Computed values

At the DD-PBE0 on HSE06 geometries level, a defect pair of a nitrogen substitutional on oxygen and an indium vacancy in indium gallium zinc oxide (InGaZnO₄) (space group P2/m, monoclinic) (Ga and Zn ordered in rows, charge 0, spin 1, on the In site with 6 O at a mean 2.19 Å and the O site with 1 Ga and 3 In at a mean 2.15 Å, about C1 symmetry, nucleus: O with 1 N at 1.23 Å, part of the defect, 1.23 Å from the atom with the most spin) shows an isotropic ¹⁷O hyperfine coupling a of -34.6 MHz, an axial ¹⁷O hyperfine coupling b (A∥ = a + 2b) of 39.6 MHz, a quadrupole coupling eQVzz/h of ¹⁷O of -5.53 MHz and a net spin on the atom (in its Voronoi cell) of 0.856 electrons. According to DD-r2SCAN, a bismuth substitutional on silicon in alpha-quartz silicon(IV) oxide (in its lowest form at each charge) (remark: not checked against measurements) has a relaxation volume (charge 0) of 20.6 Å³. According to detailed balance with unit sticking on optB88-vdW//rev-vdW-DF2, BH₃ on the (101̄5) surface of ruthenium (remark: the same calculation in rev-vdW-DF2 missed its lab check on binding energies) has a log10 of the desorption rate constant in s⁻¹ (200 °C) of -12.1, a log10 of the desorption rate constant in s⁻¹ (300 °C) of -7.1 and a log10 of the desorption rate constant in s⁻¹ (400 °C) of -3.6. At the r2SCAN+rVV10 level, a full inhibitor layer of (dimethylamino)trimethylsilane (bound by SiMe3(NMe2) → SiC3H9* + C2H6N*) on bare amorphous HfO2 (1.19 nm² cell, 0.8 molecules per nm²) (remark: one more molecule would fit; one patch of a glass that a learned potential made; sensitive to the site) shows a mean length of the Si-O bonds to the surface of 1.68 Å, a mean Bader charge of a molecule's largest adsorbed fragment of 0.85 e and a change in the cell's dipole moment from the uninhibited surface (positive if its positive end points outward) of 0.61 e Å. According to LDA on PBEsol geometries, randomly distributed H interstitials in molybdenum (Mo) (space group Im3̄m, cubic) (12.0 per 100 lattice sites) has a density of states at the Fermi level of 0.70 states/(eV atom).